{"compound": "KFe2Mo2O10H3", "space_group": "C2/m, No. 12", "method": "r2SCAN+U", "magnetic moment [μB per atom]": 0.00}
{"compound": "orthorhombic Y2W3O12", "method": "r²SCAN", "strongest Raman line [cm-1]": 1019, "strongest Raman line percent of area": 26, "strongest Raman line efficiency [×10⁻⁹ per cm per sr]": 110, "total Raman efficiency [×10⁻⁹ per cm per sr]": 400, "mean electronic permittivity": 2.65}
{"compound": "CrP2O6", "space_group": "C2/c, No. 15", "method": "r2SCAN+U and HSE06", "electronic permittivity": 2.74, "ionic permittivity": 3.27, "refractive index": 1.66, "birefringence": 0.018, "reflectance below the gap": 0.061, "electronic polarisability [Å³ per formula unit]": 9.43}
{"compound": "SrCuSbOSe2", "space_group": "P21/m, No. 11", "method": "r²SCAN", "rms displacement at 298 K (Sb, a) [Å]": 0.130, "rms displacement at 298 K (Sb, b) [Å]": 0.109, "rms displacement at 298 K (Sb, c) [Å]": 0.116, "rms displacement at 298 K (O, a) [Å]": 0.104, "rms displacement at 298 K (O, b) [Å]": 0.100, "rms displacement at 298 K (O, c) [Å]": 0.104}
{"compound": "BaAgAuGeSe4", "space_group": "C2, No. 5", "method": "r2SCAN+rVV10 and r2SCAN", "remark": "signs depend on the cell's orientation", "piezoelectric stress coefficient (e14) [C/m²]": -0.14, "piezoelectric stress coefficient (e16) [C/m²]": -0.18, "piezoelectric stress coefficient (e21) [C/m²]": -0.04, "piezoelectric stress coefficient (e22) [C/m²]": 0.07, "piezoelectric stress coefficient (e23) [C/m²]": -0.06, "piezoelectric stress coefficient (e25) [C/m²]": -0.05}
{"compound": "CuInF6 (copper indium fluoride)", "space_group": "R-3, No. 148", "method": "r2SCAN and HSE06", "static dielectric constant": 6.2}
{"compound": "W2MoSe4S2", "space_group": "P3m1", "method": "r2SCAN and r2SCAN+rVV10", "remark": "signs depend on the cell's orientation", "ions' part of the Pockels coefficient (r33) [pm/V]": 0.00, "ions' part of the Pockels coefficient (r22) [pm/V]": 0.03, "ions' part of the Pockels coefficient (r51) [pm/V]": -0.03, "ions' part of the Pockels coefficient (r13) [pm/V]": 0.00}
{"compound": "CaSc2Se4", "space_group": "P2/m", "method": "r2SCAN + SOC", "remark": "The undoped crystal's own electrons and holes change the coefficient by 10 μV/K or more up to 10¹⁸ per cm³ at 900 K, and the second set's often at heavier doping and lower temperature too. Those values hang on the gap, and on giving electrons and holes the same relaxation time. r2SCAN usually makes a gap too narrow. HSE06 gives these bands a gap of 1.42 eV", "undoped carriers of each sign (600 K) [per cm³]": 5.8e+15, "undoped carriers of each sign (900 K) [per cm³]": 2.6e+17}